DFT results

HSE12s predicts that GaSnSe3 (P-31m) has a calculated smallest direct gap of 1.100 eV.
HSE06 hybrid DFT predicts that Li2BaCaSb2 (P-3m1, trigonal) (same cell size and shape as Li2BaCaAs2) has a calculated smallest direct gap of 0.955 eV.
HISS gives CdZn4SeTe4 (R3m, rhombohedral) (-1.2% isotropic strain within the (10-10) plane) a calculated smallest direct gap of 1.595 eV, an energy relative to the unstrained cell of 2.488 meV/atom and a mean in-plane stress, positive in tension of -1.175 GPa.
DSH+SOC predicts that Rb3NaAuICl2 (Pm) (+0.75% shear strain between [100] and [010]) has a calculated smallest direct gap of 4.802 eV.